First-principles data

When the gas-phase dissociative electron attachment e⁻ + GaH3(SMe2) → GaH2(SMe2) + H⁻ is calculated with CCSD(T)//ωB97X-D3(BJ) (remark: not checked against measurements), the thermochemical threshold at 0 K is 2.78 eV.
When NO adsorbed on the Si-terminated CoSi2(111) surface pre-covered by 2.7 Co nm⁻² (1.12 nm² cell) is calculated with optB88-vdW//rev-vdW-DF2 (remark: the same calculation in rev-vdW-DF2 missed its lab check on clean surfaces; the program warned about an electronic state), the adsorption energy (negative values indicate binding) is -2.83 eV and the ΔE_ads relative to the clean surface (positive = weaker adsorption) is -1.10 eV.
We ran ωB97X-D3(BJ) on gaseous CuCp(PF3)⁺ (doublet, cation of: (cyclopentadienyl)(trifluorophosphine)copper) and found that its ZPE is 2.498 eV.
We ran HSE06 on Mg- and W-codoped o-Hf0.5Zr0.5O2 (Pca2₁), Mg at 3.12% and W at 3.12% of the cation sublattice (stress-free, one quasi-random Hf15Zr15MgWO64 cell) (remark: not checked against measurements) and found that its calculated band gap (counting any defect levels) is 4.0 eV.
We ran RPBE on a 6-atom Cu cluster on Co(0001) (lowest form found, unreacted with the surface) (remark: the same calculation in r2SCAN+rVV10 missed its lab check) and found that its energy released per atom when isolated adatoms aggregate into the cluster (positive if exothermic) is 0.30 eV, its E_detach (one atom to an isolated adatom) is 0.48 eV, its energy per atom above the bulk-metal reference is 0.22 eV, its average energy per atom needed to remove all atoms of the cluster from the surface to vacuum as free atoms is 2.82 eV, its splitting energy into 4-atom + 2-atom adsorbed clusters is 0.77 eV and its splitting energy into 3-atom + 3-atom adsorbed clusters is 0.78 eV.
When oxygen vacancy in 2:1:3 amorphous In-Ga-Zn oxide (In:Ga:Zn cation ratio) (mean over O sites bonded to 3 In + 1 Zn) is calculated with r2SCAN (remark: a learned potential made the glass; not checked against measurements), the energy referenced to the average over O sites, charge +2 is -0.08 eV.
We ran RPBE ΔSCF on r2SCAN+rVV10 geometries on a surface Ni atom (bonded to 4 Si, and to N of the adsorbate; 0.4 Å above the adsorbate-free surface's top heavy atom) beside reacted N2O (split into N2 (on Ni) and O (on Si)) on bare NiSi(010), in the setting Pnma, whose b is the shortest axis (coverage 0.89 per nm²) (remark: its lab check passed, but had no case like this; the thin slab distorts; the surface is metastable, as it has a lower form; its calibration, in a metal, may not carry over; other products may be lower) and found that its Ni 2p3/2 core-level binding energy (CLBE, Fermi-level reference, aligned to one measured peak) is 853.08 eV.
When the reaction Si-O + HCl → Si-Cl + H-O of one molecule with one Si-O bond in methylated silica glass (SiCOH) with three Si atoms per methyl group (simulation cell Si30C10O55H30) (at one 1.62 Å bond picked as typical, with the attacked Si bonded to 4 O, and the leaving O to 2 Si at an angle of 132° to the bond, with the molecule beside it, before it reacts) is calculated with r2SCAN+rVV10 (remark: the glass is a bond-switching model), the d(Si–O) between the attacked and leaving atoms is 1.62 Å, the distance between the attacked Si and the Cl of the molecule is 4.17 Å, the interatomic distance between the reacting molecule's Cl and the migrating H is 1.30 Å and the separation between the departing oxygen and the hydrogen being transferred is 3.09 Å.